1. LiZrSe2 (P-3m1, no. 164), r2SCAN structure: PBEsol + Boltzmann transport with a constant mean free path (remark: not checked against measurements; the lattice has imaginary phonons at 295 K in one or more functionals) transverse orbital magnetoresistance Δρ/ρ (averaged over three axes, with field times mean free path at 100 T nm) 0.38 %, transverse orbital magnetoresistance Δρ/ρ (averaged over three axes, with field times mean free path at 1000 T nm) 18 %, longitudinal orbital magnetoresistance Δρ/ρ (averaged over three axes, with field times mean free path at 100 T nm) 0.14 %, longitudinal orbital magnetoresistance Δρ/ρ (averaged over three axes, with field times mean free path at 1000 T nm) 9.2 %
2. HfReSi (P-62m), r2SCAN structure: HSE06 + Boltzmann transport with a constant mean free path (remark: not checked against measurements) transverse orbital magnetoresistance Δρ/ρ (averaged over three axes, with field times mean free path at 100 T nm) 0.76 %, transverse orbital magnetoresistance Δρ/ρ (averaged over three axes, with field times mean free path at 1000 T nm) 30 %, longitudinal orbital magnetoresistance Δρ/ρ (averaged over three axes, with field times mean free path at 100 T nm) 0.47 %, longitudinal orbital magnetoresistance Δρ/ρ (averaged over three axes, with field times mean free path at 1000 T nm) 12 %
3. Chevrel phase CaMo6S8, r2SCAN structure: HSE06 + Boltzmann transport with a constant mean free path (remark: not checked against measurements) transverse orbital magnetoresistance Δρ/ρ (averaged over three axes, with field times mean free path at 100 T nm) 1.8 %, transverse orbital magnetoresistance Δρ/ρ (averaged over three axes, with field times mean free path at 1000 T nm) 53 %, longitudinal orbital magnetoresistance Δρ/ρ (averaged over three axes, with field times mean free path at 100 T nm) 0.80 %, longitudinal orbital magnetoresistance Δρ/ρ (averaged over three axes, with field times mean free path at 1000 T nm) 17 %
4. AuIn2 (Fm-3m), r2SCAN structure: LAK + Boltzmann transport with a constant mean free path (remark: not checked against measurements) transverse orbital magnetoresistance Δρ/ρ (averaged over three axes, with field times mean free path at 100 T nm) 1.2 %, transverse orbital magnetoresistance Δρ/ρ (averaged over three axes, with field times mean free path at 1000 T nm) 31 %, longitudinal orbital magnetoresistance Δρ/ρ (averaged over three axes, with field times mean free path at 100 T nm) 0.84 %, longitudinal orbital magnetoresistance Δρ/ρ (averaged over three axes, with field times mean free path at 1000 T nm) 19 %
5. C14 Laves phase KAu2 (P63/mmc), r2SCAN structure: r2SCAN + Boltzmann transport with a constant mean free path (remark: not checked against measurements) transverse orbital magnetoresistance Δρ/ρ (averaged over three axes, with field times mean free path at 100 T nm) 0.80 %, transverse orbital magnetoresistance Δρ/ρ (averaged over three axes, with field times mean free path at 1000 T nm) 30 %, longitudinal orbital magnetoresistance Δρ/ρ (averaged over three axes, with field times mean free path at 100 T nm) 0.23 %, longitudinal orbital magnetoresistance Δρ/ρ (averaged over three axes, with field times mean free path at 1000 T nm) 7.3 %
6. LaPdO3 (Pnma), r2SCAN structure, axes c < a < b: r2SCAN+SOC + Boltzmann transport with a constant mean free path (remark: not checked against measurements) transverse orbital magnetoresistance Δρ/ρ (averaged over three axes, with field times mean free path at 100 T nm) 2.5 %, transverse orbital magnetoresistance Δρ/ρ (averaged over three axes, with field times mean free path at 1000 T nm) 50 %, longitudinal orbital magnetoresistance Δρ/ρ (averaged over three axes, with field times mean free path at 100 T nm) 1.1 %, longitudinal orbital magnetoresistance Δρ/ρ (averaged over three axes, with field times mean free path at 1000 T nm) 13 %
7. AlB2 (P6/mmm, no. 191), r2SCAN structure: HSE06 + Boltzmann transport with a constant mean free path (remark: not checked against measurements) transverse orbital magnetoresistance Δρ/ρ (averaged over three axes, with field times mean free path at 100 T nm) 0.20 %, transverse orbital magnetoresistance Δρ/ρ (averaged over three axes, with field times mean free path at 1000 T nm) 7.6 %, longitudinal orbital magnetoresistance Δρ/ρ (averaged over three axes, with field times mean free path at 100 T nm) 0.050 %, longitudinal orbital magnetoresistance Δρ/ρ (averaged over three axes, with field times mean free path at 1000 T nm) 2.5 %
8. HfRhGe (Pnma, no. 62), r2SCAN structure, axes b < a < c: r2SCAN+SOC + Boltzmann transport with a constant mean free path (remark: not checked against measurements) transverse orbital magnetoresistance Δρ/ρ (averaged over three axes, with field times mean free path at 100 T nm) 1.5 %, transverse orbital magnetoresistance Δρ/ρ (averaged over three axes, with field times mean free path at 1000 T nm) 38 %, longitudinal orbital magnetoresistance Δρ/ρ (averaged over three axes, with field times mean free path at 100 T nm) 0.42 %, longitudinal orbital magnetoresistance Δρ/ρ (averaged over three axes, with field times mean free path at 1000 T nm) 12 %
9. Li2AgGe (R-3m, no. 166), r2SCAN structure: PBEsol + Boltzmann transport with a constant mean free path (remark: not checked against measurements) transverse orbital magnetoresistance Δρ/ρ (averaged over three axes, with field times mean free path at 100 T nm) 1.9 %, transverse orbital magnetoresistance Δρ/ρ (averaged over three axes, with field times mean free path at 1000 T nm) 59 %, longitudinal orbital magnetoresistance Δρ/ρ (averaged over three axes, with field times mean free path at 100 T nm) 1.3 %, longitudinal orbital magnetoresistance Δρ/ρ (averaged over three axes, with field times mean free path at 1000 T nm) 20 %
10. K2Cu5Te5 (Cmcm), r2SCAN structure, axes a < b < c: r2SCAN + Boltzmann transport with a constant mean free path (remark: not checked against measurements; without dispersion, so weakly bound layers or chains may lie too far apart) transverse orbital magnetoresistance Δρ/ρ (averaged over three axes, with field times mean free path at 100 T nm) 3.3 %, transverse orbital magnetoresistance Δρ/ρ (averaged over three axes, with field times mean free path at 1000 T nm) 56 %, longitudinal orbital magnetoresistance Δρ/ρ (averaged over three axes, with field times mean free path at 100 T nm) 2.0 %, longitudinal orbital magnetoresistance Δρ/ρ (averaged over three axes, with field times mean free path at 1000 T nm) 9.9 %
11. C49-TiSi2, r2SCAN structure, axes a < c < b: r2SCAN + Boltzmann transport with a constant mean free path (remark: not checked against measurements) transverse orbital magnetoresistance Δρ/ρ (averaged over three axes, with field times mean free path at 100 T nm) 2.4 %, transverse orbital magnetoresistance Δρ/ρ (averaged over three axes, with field times mean free path at 1000 T nm) 59 %, longitudinal orbital magnetoresistance Δρ/ρ (averaged over three axes, with field times mean free path at 100 T nm) 1.6 %, longitudinal orbital magnetoresistance Δρ/ρ (averaged over three axes, with field times mean free path at 1000 T nm) 31 %
12. Cs4Au7Sn2 (R-3m, no. 166), r2SCAN structure: LAK + Boltzmann transport with a constant mean free path (remark: not checked against measurements) transverse orbital magnetoresistance Δρ/ρ (averaged over three axes, with field times mean free path at 100 T nm) 1.4 %, transverse orbital magnetoresistance Δρ/ρ (averaged over three axes, with field times mean free path at 1000 T nm) 37 %, longitudinal orbital magnetoresistance Δρ/ρ (averaged over three axes, with field times mean free path at 100 T nm) 1.1 %, longitudinal orbital magnetoresistance Δρ/ρ (averaged over three axes, with field times mean free path at 1000 T nm) 32 %